Calculated properties

rhombohedral Sc₄Ru₂NiGa (R3̄m), neutral Sc on the Ni site, relative to the pure elements, supercell of 32 atoms; LDA (remark: doubtful: it includes the strain energy of another functional's geometry); formation enthalpy 1.18 eV
triclinic NbNi₂Te₂Se (P1̄), neutral Ni on the Se site, relative to the pure elements, supercell of 36 atoms; BEEF-vdW (remark: doubtful: it includes the strain energy of another functional's geometry); formation enthalpy 2.57 eV